Calculated properties

| compound | case | theory | remark | result |
|---|---|---|---|---|
| a-In–Ga–Zn–O with cation ratio In:Ga:Zn = 2:1:3 | O atom (of a hydroxyl; neighbours Ga at 1.90 Å (which has 4 O), In at 2.61 Å (6 O); H at 0.984 Å; 0.98 Å from the defect) at interstitial H (charge +1; as a hydroxyl; nearest metals Ga at 2.4 Å, In at 2.6 Å, In at 2.7 Å, In at 2.8 Å and In at 3.1 Å) | HSE06 on r2SCAN geometries | such values missed their lab check; a learned potential made the glass; the sign means little, as η is near 1 | quadrupole coupling C_Q of ¹⁷O 5.67 MHz; field-gradient asymmetry η 0.98 |
| amorphous SiOCN with 11% H (modelled as Si40O40N18C10H14) | one He atom | r2SCAN+rVV10 | not checked against measurements; the glass is a bond-switching model | barrier to permeation (highest point of the easiest path through the glass, relative to the free gas, median over 5 cells) 0.22 eV; barrier to permeation with zero-point energy (highest point of the easiest path through the glass, relative to the free gas, median over 5 cells) 0.26 eV; barrier to diffusion (highest point of the easiest path through the glass, relative to the lowest site, median over 5 cells) 0.26 eV; barrier to diffusion with zero-point energy (highest point of the easiest path through the glass, relative to the lowest site, median over 5 cells) 0.29 eV |